Computed values

Q: What does GFN1-xTB (tight binding) give for GaAl3As3Sb [R3m] (remark: without LO-TO splitting)?
A: The highest Γ-point phonon frequency is 345 cm^-1.

Q: What does DFT-HSE06 give for Al3ScZn2O8 [R-3m] (on the lattice of Zn2ScGa3O8) (remark: without LO-TO splitting)?
A: The highest Γ-point phonon frequency is 683 cm^-1.

Task: estimate the DFT-HSE06 result for BeHgGe2P4 [I-4] (remark: without LO-TO splitting).
Answer: highest Γ-point phonon frequency 536 cm^-1

Q: What does DFT-r2SCAN give for PdPtLa2P2 [P-6m2] (remark: without LO-TO splitting)?
A: The highest Γ-point phonon frequency is 273 cm^-1.

Task: estimate the optB88-vdW result for Cu3Au-type Pt3V (remark: without LO-TO splitting).
Answer: highest Γ-point phonon frequency 176 cm^-1

Task: estimate the DFT-PBEsol result for wurtzite BeO (+1.8% shear strain between [0001] and [1-100]) (remark: without LO-TO splitting).
Answer: highest Γ-point phonon frequency 872 cm^-1
Experiment gives unstrained BeO (bromellite, P63mc) a highest zone-centre phonon of 1097 cm⁻¹ (Raman).

Task: estimate the DFT-r2SCAN result for ordered Mg0.5Cd0.5Mn2Te3 [P3m1] (remark: not the ground state; without LO-TO splitting).
Answer: highest Γ-point phonon frequency 270 cm^-1

Task: estimate the PET-MAD-S 1.6+D3(BJ) (machine-learned potential) result for Ga2CuAsS2 [I-4m2] (+2% uniaxial strain along [100], other dimensions held) (remark: without LO-TO splitting).
Answer: highest Γ-point phonon frequency 333 cm^-1

Q: What does PET-OMat-S (machine-learned potential) give for GaAu2Mg [P4/mmm] (remark: without LO-TO splitting)?
A: The highest Γ-point phonon frequency is 217 cm^-1.

Task: estimate the DFT-r2SCAN result for CdHe2SnF6 [Fm-3m] (remark: without LO-TO splitting).
Answer: highest Γ-point phonon frequency 637 cm^-1

Task: estimate the HISS result for Sc2Sr2O5 [C2/m] (remark: without LO-TO splitting).
Answer: highest Γ-point phonon frequency 629 cm^-1

Task: estimate the PBEsol+D3 result for SnF4 [I-43m] (remark: without LO-TO splitting).
Answer: highest Γ-point phonon frequency 589 cm^-1

Task: estimate the DFT-r2SCAN result for Tl2Ga2AlSb5 [R3m] (remark: without LO-TO splitting).
Answer: highest Γ-point phonon frequency 309 cm^-1

Task: estimate the DFT-HSE06 result for GaTiSi [Cmcm] (+1.6% uniaxial strain along [010]) (remark: without LO-TO splitting).
Answer: highest Γ-point phonon frequency 401 cm^-1

Q: What does DFT-r2SCAN give for L10 NiFe [P4/mmm] (+1.5% uniaxial strain along [100]) (remark: without LO-TO splitting)?
A: The highest Γ-point phonon frequency is 305 cm^-1.

Q: What does HSE12s give for CoMg4 [I4/m] (remark: without LO-TO splitting)?
A: The highest Γ-point phonon frequency is 293 cm^-1.

Q: What does DFT-PBEsol give for Ga3InN3As [Cm] (+1% biaxial strain in the (010) plane) (remark: without LO-TO splitting)?
A: The highest Γ-point phonon frequency is 585 cm^-1.

Task: estimate the HISS result for AgPd5 [P4/mmm] (remark: without LO-TO splitting).
Answer: highest Γ-point phonon frequency 201 cm^-1

Q: What does DFT-PBEsol give for Mo2WRu3Ni6 [C2/m] (remark: without LO-TO splitting)?
A: The highest Γ-point phonon frequency is 260 cm^-1.

Task: estimate the PET-OMat-S (machine-learned potential) result for Ta3ZnB8 [P6/mmm] (remark: without LO-TO splitting).
Answer: highest Γ-point phonon frequency 844 cm^-1

Task: estimate the PET-OMat-S (machine-learned potential) result for C54 TiGe2 [Fddd] (+1% biaxial strain in the (100) plane) (remark: without LO-TO splitting).
Answer: highest Γ-point phonon frequency 279 cm^-1

Q: What does PET-MAD-S 1.6 (machine-learned potential) give for ordered Ti0.25Hf0.25Zr0.5 [Cmmm] (remark: without LO-TO splitting)?
A: The highest Γ-point phonon frequency is 164 cm^-1.

Task: estimate the DFT-PBEsol result for BiPbCsF6 [P312] (remark: without LO-TO splitting).
Answer: highest Γ-point phonon frequency 408 cm^-1

Q: What does DFT-PBEsol give for SnC [R3m] (remark: without LO-TO splitting)?
A: The highest Γ-point phonon frequency is 652 cm^-1.